When triclinic VS4I (space group P-1) is calculated with r2SCAN+rVV10, the net magnetic moment is 0.00 μB per atom.